Within DFT (r2SCAN), Mg on Zr's site next to Y on Zr's site in monoclinic ZrO2 (space group P21/c) (in its lowest form at each charge) (remark: the supercell may bias an open shell's anisotropy; not checked against measurements) is found to have a lowest principal value of the elastic dipole (positive if it expands the crystal) (charge 0) of 1.8 eV, a middle principal value of the elastic dipole (positive if it expands the crystal) (charge 0) of 5.5 eV and a highest principal value of the elastic dipole (positive if it expands the crystal) (charge 0) of 12.7 eV.
Within DD-r2SCAN + one-dimensional multiphonon theory with HSE06 coupling, the (Cᵢ + Mg_{Si}) complex in 4H-SiC (cubic-like Si lattice site (k), N↑ − N↓ = 1 at charge +1 and 0 at charge 0 (moments in μB), local-minimum but not lowest-energy structure at charge +1) (remark: from an extrapolated curve; near or past the s-wave limit, so it only shows fast capture; such values missed their lab check badly, and real capture can be far faster) is found to have a direct multiphonon capture cross-section at 300 K (hole capture at charge 0) of 4.3e-14 cm².
Within r2SCAN on r2SCAN+rVV10 geometries, an N atom (in C6H18N3Ti; bonded to 2 C and Ti) of the adsorbed product of the step Ti(NMe2)4 → Ti(NMe2)3* + NMe2* on clean Ir(111) (surface concentration Γ = 0.98 nm⁻²) (remark: the product may have lower forms) is found to have a Bader charge of N (ground state) of -1.26 e.
the reaction Cu(acac)2(g) + N2H4(g) → Cu(s) + 4/3 Hacac(g) + 2/3 CH3CCH(g) + 2/3 CH2CO(g) + NHNH(g) + 2/3 H2O(g) (Hacac: acetylacetone (enol), acac: acetylacetonate) was studied in RPBE//rev-vdW-DF2 (remark: this method missed its lab check, putting depositions too far uphill), where its electronic reaction energy equals 1.93 eV, its reaction free energy with each gas at 1 bar (200 °C) equals -0.21 eV, its reaction free energy with each gas at 1 bar (300 °C) equals -0.59 eV and its reaction free energy with each gas at 1 bar (400 °C) equals -0.97 eV.